First-principles data

We ran vdW-DF-cx on Mo4Ru5Al in P4/mmm and found that its electronic DOS in a window of about ±0.2 eV centered on the Fermi energy is 0.975 states/eV per atom.

We ran HSEsol on rhombohedral Pd2 Te3 in R-3m, no. 166 and found that its electronic DOS in a window of about ±0.2 eV centered on the Fermi energy is 0.294 states/eV per atom.

We ran LDA on cubic Cs2 F6 K1 Ti1 in Fm-3m, no. 225 (remark: doubtful: the average over energy may be far from the value at the Fermi level itself, and can even change the other way) and found that its electronic DOS in a window of about ±0.2 eV centered on the Fermi energy is 0.820 states/eV per atom.

When monoclinic Ir3 Ni1 Pt2 in C2/m, no. 12 is calculated with PBEsol, the electronic DOS in a window of about ±0.2 eV centered on the Fermi energy is 1.343 states/eV per atom, the arithmetic mean of the Voigt and Reuss shear moduli is 152.5 GPa, the VRH Young's modulus is 395.6 GPa, the Poisson's ratio νH in the Hill approximation is 0.297, the isotropic aggregate VP is 5.077 km s⁻¹ and the polycrystalline transverse sound velocity is 2.727 km s⁻¹.